scheelite-type BaWO4 (I41/a) by WC → B$_{0}$ 64 GPa [observed: bulk modulus 57 GPa]
PdCuTe$_{4}$ (No. 10) by DFT (LDA) → N(E) within ~0.4 eV of E$_{F}$ 0.535 states/eV per atom
Zn5S4Te (I-4) by BEEF-vdW → electron effective mass m* 0.15 mₑ
PdNb2TeSe5 (Cm) by DFT-r2SCAN (remark: doubtful: it includes the strain energy of another functional's geometry) → ΔE$_{f}$ -0.8 eV per atom
MgAg$_{2}$AsS$_{4}$ (No. 82), point defect Cd$_{\mathrm{Ag}}$ (site 2 of 2), 1 in 8 by DFT-HSE06 → N(E) within ~0.4 eV of E$_{F}$ 0.141 states/eV per atom
CoAu2AgIn (P3m1), (11-20) surface, 4.3 Å film by HISS → N(E) within ~0.2 eV of E$_{F}$ 0.280 states/eV per atom, DOS spin polarization near E$_{F}$ -16.93 %, maximum site-projected spin moment 1.959 μ_B
epsilon-indium monoselenide, point defect Be$_{\mathrm{Se}}$ (site 2 of 2), 1 in 16 by rVV10 (remark: doubtful) → net magnetic moment of the simulation cell (spin only) 0.218 μ_B, maximum site-projected spin moment 0.053 μ_B
Pt$_{3}$Pd$_{2}$Zn$_{4}$ (No. 164) by DFT (LDA) → N(E) within ~0.2 eV of E$_{F}$ 0.278 states/eV per atom
MnPd$_{2}$Ga (No. 139), neutral point defect V$_{\mathrm{Pd}}$, 32-atom cell, from the pure elements by SevenNet-l3i5 (machine-learned potential) → E$_{f}$ 1.2 eV
In4Al3N7 (I-4m2), C substituting for N (site 3 of 4), 7.14% C by DFT-r2SCAN → lattice parameter along the a axis 3.323 Å, c lattice constant 33.70 Å, average distance from the impurity site to the 4 nearest atoms 2.084 Å, relative change in volume per atom 0.965 %
Ba$_{2}$AgO$_{3}$ (No. 71), point defect N$_{\mathrm{O}}$ (next to 2 Ag), 1 in 15 by r²SCAN+D3(BJ) (remark: doubtful: it includes the strain energy of another functional's geometry) → energy of substitution 4.3 eV
Sc$_{3}$N$_{2}$ (No. 166) by DFT-r2SCAN → N(E) within ~0.4 eV of E$_{F}$ 0.565 states/eV per atom
lead titanate (No. 15), point defect Ge$_{\mathrm{Pb}}$ (site 2 of 2), 1 in 8 by DFT-r2SCAN → computed largest E$_{g}$ near the Fermi energy 2.751 eV, computed energy separation between the highest filled and lowest empty states 2.751 eV
2H-tungsten disulfide (No. 194), sheet, 1 layer by r²SCAN+rVV10 (remark: doubtful) → harmonic mean of the directional hole effective masses 0.394 mₑ
Ta4GaTe3SeS4 (R3m) by PET-MAD-S 1.6 (machine-learned potential) → B$_{0}$ 54 GPa
Pb2Sn2SeTe3 (P1), Cl substituting for Se, 1 in 4 by optB88-vdW (remark: doubtful: it includes the strain energy of another functional's geometry) → energy of substitution -0.4 eV